Calculated properties

DFT-PBEsol run on Sc8AsP3Te4 (No. 166) finished: ΔHf = -1.44 eV per atom
TPSS run on Pb3Mg3SSe5 (No. 156) (remark: doubtful: it includes the strain energy of another functional's geometry) finished: ΔHf = -0.96 eV per atom
BEEF-vdW run on Ti6In2C (No. 225) (remark: doubtful: it includes the strain energy of another functional's geometry) finished: ΔHf = -0.30 eV per atom
rMS-RPBEl run on Ti8SiC3 (R-3m) finished: ΔHf = -0.44 eV per atom